Computed values

compound, space group, method, VRH shear modulus G [GPa], aggregate Young's modulus Y (VRH) [GPa], C11 [GPa], C12 [GPa], C13 [GPa], C33 [GPa]
TlGaSeTe, "R3m, No. 160", r2SCAN+D3(BJ), 13.80, 34.91, 62.63, 19.04, 12.05, 29.28